Calculated properties

With rev-vdW-DF2, we obtain for RuH2(PF3)3 adsorbed on Ru(0001) precovered with 5.7 CO per nm² (1.59 nm² cell) a net Bader charge on the adsorbate of -0.30 e, a work function change on adsorption of -0.14 eV and a highest harmonic wavenumber of the adsorbate of 1007 cm-1.